DFT results

Calculations on YTa7Se4 (space group C2/m) (close pair) with DFT-r2SCAN (remark: doubtful: it includes the strain energy of another functional's geometry) yield an interaction energy of the pair (negative for attraction) of -0.261 eV.
Calculations on a slab cut parallel to the (001) plane of As₂Mg (approx. thickness 8 Å, Sb instead of the outermost As) with DFT-HSE06 yield a calculated band gap of 1.50 eV.
Calculations on a gallium dopant on an antimony site in trigonal AgCu₂Sb₂Sr (space group #164) (1/8 substitution) with PET-OMat-S (machine-learned potential) yield a substitution energy of 0.30 eV.
Calculations on hexagonal Pd₂Sn (space group #189) with DFT-PBEsol yield a density of states within about 0.4 eV of the Fermi level of 0.295 states/eV per atom, a shear modulus (Hill average) of 45.01 GPa, a Young's modulus (Hill average) of 123.2 GPa, an elastic constant C11 of 238.7 GPa, an elastic constant C12 of 145.9 GPa and an elastic constant C13 of 130.6 GPa.
With DFT-PBEsol, we obtain for orthorhombic Ba₃Bi₂LiNa₂Sb (space group #38) a longitudinal speed of sound in a polycrystal of 3.092 km/s, a transverse speed of sound in a polycrystal of 1.833 km/s and an elastic Debye temperature of 185.9 K.
With rVV10, we obtain for a neutral Zn-on-Te antisite in ZnTe (space group P-3m1) (36-atom cell) a calculated widest gap near the Fermi level of 0.557 eV and a calculated gap between filled and empty levels of 0.000 eV. In the lab, undoped ZnTe (phase not stated) shows a band gap of 2.26 eV (300 K, direct; zincblende and wurtzite not distinguished).
With DFT-r2SCAN, we obtain for monoclinic Fe₂Ir(001) surface (space group #12) (11.7 Å slab) a surface energy of 2.62 J/m2.
Calculations on Pd substituting for Cd in CdSiP2 (space group I-42d) (1 in 10) with SCAN+rVV10 (remark: doubtful: it includes the strain energy of another functional's geometry) yield a substitution energy of 0.56 eV.
Calculations on monoclinic C₇Hf₄Ta₃ (space group #12) with DFT-r2SCAN yield a volume of 11.8 Å³/atom.
With DFT-r2SCAN, we obtain for neutral oxygen at an interstitial site in cubic GaSc₃ (space group #221) (calculated in a cell of 32 atoms) a largest shift of a host atom of 0.014 Å.
With DFT-HSE06, we obtain for orthorhombic Ag₂O₄Se(001) surface (space group #70) (6.3 Å slab) an ionization energy of 7.93 eV.
Calculations on orthorhombic Co₃Mo₂Si₄ (space group #44) with DFT-PBEsol yield a volume of 13.4 Å³/atom.
Calculations on Y2STe2 (space group R3m) with r2SCAN+D3(BJ) yield a lattice constant a of 4.258 Å, a lattice constant c of 29.85 Å, a density of 4.943 g/cm³, a mean distance to the nearest neighbour of 2.881 Å and a mean distance from Te to its 3 nearest neighbours of 3.068 Å.
Calculations on triclinic Ag₄Ge₂Hg₂SSe₄Te₃ (space group #1) with PET-OMat-S+D3(BJ) (machine-learned potential) yield a volume of 27.5 Å³/atom.
Calculations on LaY2In9 (space group P4/mmm) with DFT-HSE06 yield a density of states within about 0.4 eV of the Fermi level of 0.376 states/eV per atom.
Calculations on Sc substituting for Al (6-fold site) in Cu2Al3 (space group P-3m1) (1 in 27) with PET-OMat-S (machine-learned potential) yield a substitution energy of 0.01 eV.
Calculations on monoclinic CaCl₆CsMn(100) surface (space group #5) (6.9 Å slab) with DFT-r2SCAN yield a net magnetic moment of 0.44 μB/atom.
Calculations on tetragonal Ir₅W₄Zn(110) surface (space group #123) (7.8 Å slab) with HSEsol yield a work function of 5.01 eV.
Calculations on a two-dimensional (2D) nanosheet of hexagonal AsCo₂Te₂ (space group #194) (N = 3 layers) with r2SCAN+rVV10 yield a density of states within about 0.2 eV of the Fermi level of 0.448 states/eV per atom.
With DFT-HSE06, we obtain for HgZn2STeSe (space group Cm) a calculated band gap of 0.62 eV.
Calculations on triclinic AgK₂LiS₄Ti (space group #1) with DFT-PBEsol yield a volume of 23.8 Å³/atom.
Calculations on tetragonal HfIn₃Sc₂(101) surface (space group #123) (6.1 Å slab) with DFT-HSE06 yield a work function of 3.73 eV.
Calculations on the neutral nitrogen self-interstitial in trigonal Hf₄N₆TiZr (space group #143) (36-atom simulation cell, with respect to the elemental phases) with r2SCAN+D3(BJ) yield a formation energy of 2.77 eV.
With DFT-r2SCAN, we obtain for tetragonal AlFeLa₂O₆(100) surface (space group #87) (5.4 Å slab) (remark: not the ground state) a surface energy of 1.11 J/m2.